β-gallium oxide [C2/m], Mo substituting for Ga, energetically preferred configuration in each charge state by HSE06 hybrid DFT (remark: the supercell may bias an open shell's anisotropy; not checked against measurements) → rate of change of the formation energy with equibiaxial tensile strain in (001), charge +2, Fermi level at the top of the valence band -60 meV/%, strain derivative of the defect formation energy under uniaxial tension along [100], charge state +2, Fermi level at the VBM 20 meV/%
SrTiO<sub>3</sub> perovskite with 2 La on Sr sites and 1 strontium vacancy per 8 f.u., lowest-energy configuration found, zero stress, space group P-4m2, pseudocubic axes with a ≤ b ≤ c by PBEsol on r2SCAN+rVV10 geometries (remark: this method missed its lab check) → high-frequency dielectric constant along a 6.34, high-frequency dielectric constant along b 6.34, optical dielectric constant along the c axis 6.39